Formula  Symmetry  Case  Functional  Result
CTa2  Pnma  (100) surface plane, top layer Ta, then C  r2SCAN  out-of-plane displacement of outer tantalum atoms (positive away from the slab centre) -0.19 Å
Ba3In2O6  I4/mmm  (103) surface plane, top layer Ba, then 2 O  r2SCAN  out-of-plane displacement of outer barium atoms (positive away from the slab centre) -0.14 Å
β-Ga2O3  C2/m  (100) surface, ending in O over GaO  r2SCAN  out-of-plane displacement of outer oxygen atoms (positive away from the slab centre) -0.03 Å
As2Co2Sr  I4/mmm  (001) surface plane, top layer a half-occupied layer of Sr, then As  r2SCAN  out-of-plane displacement of outer strontium atoms (positive away from the slab centre) -0.42 Å
CeGa6Ni  P4/mmm  (102) surface plane, top layer Ga, then 2 Ga  r2SCAN  out-of-plane displacement of outer gallium atoms (positive away from the slab centre) -0.41 Å
MoPt3Si4  Pnma  (101) surface plane, top layer Pt (out of Pt2Si), then PtSi (out of Pt2Si) and Pt2Si2  r2SCAN  out-of-plane displacement of outer platinum atoms (positive away from the slab centre) -0.26 Å
BeF4Sr  P21/c  (11-1) surface plane, top layer F (out of 3 F), then 2 F (out of 3 F) and Sr  r2SCAN  out-of-plane displacement of outer fluorine atoms (positive away from the slab centre) -0.06 Å
MgO5Te2  Pbcn  (110) surface plane, top layer O, then Mg  r2SCAN  out-of-plane displacement of outer oxygen atoms (positive away from the slab centre) 0.12 Å
I10La6Os  P-1  (001) surface plane, top layer I, then I and I  r2SCAN+rVV10  out-of-plane displacement of outer iodine atoms (positive away from the slab centre) 0.00 Å
ordered Hf0.5Zr0.5N  R-3m  (0001) surface plane, top layer a half-occupied layer of Hf, then N  r2SCAN  out-of-plane displacement of outer hafnium atoms (positive away from the slab centre) -0.23 Å
Ag2AlF6  P21/c  (001) surface plane, top layer Ag, then F  r2SCAN  out-of-plane displacement of outer silver atoms (positive away from the slab centre) -0.33 Å
AlH6La  R-3m  (11-20) surface plane, top layer 2 H, then LaAlH2  r2SCAN  out-of-plane displacement of outer hydrogen atoms (positive away from the slab centre) 0.01 Å
4H-BaO3Ru  -  (10-10) surface plane, top layer a half-occupied layer of Ba2O2, then 2 O  r2SCAN  out-of-plane displacement of outer oxygen atoms (positive away from the slab centre) -0.26 Å; out-of-plane displacement of outer barium atoms (positive away from the slab centre) -0.28 Å
Ba2Cu3S6V  C2/c  (001) surface plane, top layer Cu, then S  r2SCAN  out-of-plane displacement of outer copper atoms (positive away from the slab centre) -0.71 Å
CaSe2O5  Pbca  (001) surface, ending in O over O  r2SCAN  out-of-plane displacement of outer oxygen atoms (positive away from the slab centre) -0.55 Å
Sc10Ge6C  P-31m  (10-10) surface, ending in 2 Ge over 2 Sc  r2SCAN  out-of-plane displacement of outer germanium atoms (positive away from the slab centre) -0.04 Å
Se2Yb  P4/nmm  (111) surface plane, top layer Yb, then Se  r2SCAN  out-of-plane displacement of outer ytterbium atoms (positive away from the slab centre) -0.27 Å
HoPd2Ge2  I4/mmm  (101) surface, ending in half a plane of Ho over Pd  r2SCAN  out-of-plane displacement of outer holmium atoms (positive away from the slab centre) -0.52 Å
Au2CuF8  P21/c  (010) surface plane, top layer F, then Au  r2SCAN  out-of-plane displacement of outer fluorine atoms (positive away from the slab centre) 0.62 Å
ZnSnBi2  I-42d  (101) surface, ending in half a plane of Bi over Zn  r2SCAN+rVV10  out-of-plane displacement of outer bismuth atoms (positive away from the slab centre) -0.20 Å
BiO6RuSb  P-31c  (10-10) surface plane, top layer Sb (out of RuSb), then a half-occupied layer of O, a half-occupied layer of O, Ru (out of RuSb) and Bi2O4  r2SCAN  out-of-plane displacement of outer antimony atoms (positive away from the slab centre) 0.01 Å
C15 LaPt2  -  (110) surface plane, top layer a half-occupied layer of LaPt, then Pt  r2SCAN  out-of-plane displacement of outer lanthanum atoms (positive away from the slab centre) -0.21 Å; out-of-plane displacement of outer platinum atoms (positive away from the slab centre) -0.35 Å
brownmillerite Ca2GaMnO5  Ima2  (010) surface plane, top layer a half-occupied layer of O, then O  r2SCAN  out-of-plane displacement of outer oxygen atoms (positive away from the slab centre) -0.35 Å
Sr2ZnTeO6  C2/m  (110) surface, ending in half a plane of Zn over O  r2SCAN  out-of-plane displacement of outer zinc atoms (positive away from the slab centre) -0.68 Å